Simulation summary

formula  system  theory  remark  result
amorphous In-Zn oxide (In:Zn = 1:1)  In atom (with a share of the trapped electrons; neighbours O at 2.18, 2.26, 2.26, 2.34 and 2.43 Å; nearest metal In at 2.80 Å; 2.59 Å from the defect) at interstitial H (charge -1; as a hydroxyl; nearest metals In at 2.6 Å, In at 2.6 Å, Zn at 2.7 Å, In at 2.7 Å and Zn at 2.7 Å)  LAK ΔSCF on r2SCAN geometries  not checked against measurements; a learned potential made the glass; the structure isn't a minimum in HSE06; it may ionize in a larger cell; metals trap two of the electrons, and in HSE06 such forms are almost never as stable as charge +1; includes a lasting rearrangement of the glass; without the cell's charged background, about 0.2 eV higher per unit of positive charge  core-level In 3d binding-energy shift (relative to its element's mean in the defect-free film) -0.04 eV
Al(CH₃)ClF adsorbed on the Al/Rh termination of RhAl(110)  -  rev-vdW-DF2  some starts fell apart, so it may be short-lived  zero-point energy change on adsorption 0.01 eV; net Bader charge on the adsorbate -0.14 e; work function change on adsorption (one adsorbate per 1.01 nm²) 0.11 eV; highest harmonic wavenumber of the adsorbate 3015 cm-1
Al(CH₃CH(CH₂)CH₃)2(acac) on Al/Co-terminated CoAl(110)  acac: acetylacetonate  detailed balance with unit sticking on rev-vdW-DF2  this method missed its lab check on binding energies  log10 of the desorption rate constant in s⁻¹ (200 °C) -0.5; log10 of the desorption rate constant in s⁻¹ (300 °C) 3.4; log10 of the desorption rate constant in s⁻¹ (400 °C) 6.1
gaseous [ZnMe(OH)]2  -  PBE0-D3(BJ)  -  dipole moment 0.08 D; HOMO energy -7.24 eV; theoretical HOMO-LUMO gap 6.52 eV; zero-point energy 258.6 kJ/mol; standard entropy at 298 K 455 J/(mol K); harmonic wavenumber of the strongest infrared band 804 cm-1